When the complex formed by a magnesium dopant on a silicon site and a titanium dopant on a silicon site in 4H-SiC in P63mc (4H polytype, charge 0, spin 1, on the quasi-cubic site of Si and the quasi-cubic site of Si, about C1 symmetry, nucleus: Si with 4 C at 1.84 to 1.88 Å, 3.78 Å from the atom with the most spin) is calculated with hybrid DFT (HSE06) (remark: the ground state is unsure; the isotropic part lacks core polarization), the ²⁹Si isotropic hf coupling (A_xx + A_yy + A_zz)/3 is 14.3 MHz and the anisotropic ²⁹Si hyperfine constant b (A∥ = a + 2b) is 0.26 MHz. When diffusion of the pair of substitutional S and a vacancy on Ru sites along the coincidence interface of RuAl(110) with Si-terminated 3C-SiC(111) (13:20 coincidence cell, rotation angle 16.1°, SiC strained by 0.8% and -1.3%) is calculated with DFT-PBEsol (remark: the same calculation in r2SCAN missed its lab check; an idealized interface; the defect's lowest form includes an antisite, and might come apart), the E_segr vs the same defect in bulk RuAl (<0 = bound) is -1.22 eV.